Computed values

Task: estimate the MACE-MPA-0+D3(BJ) (machine-learned potential) result for AgH₂OCl (Pmma, orthorhombic).
Answer: E_form -0.89 eV per atom

Task: estimate the hybrid DFT (HSE06) result for BaPd₂Ga (Pmmn, orthorhombic).
Answer: E_form -0.84 eV per atom